First-principles data

Formula, Symmetry, Theory, Calculated density [g/cm^3], Formation energy ΔE_cp relative to the most competing phases [meV per atom], Energy of cohesion [eV atom⁻¹], Electronic density of states at the Fermi level N(E_F) [per eV per atom]
InGaSe, P21/m, r2SCAN+rVV10, 5.77, 16, 3.23, 0.11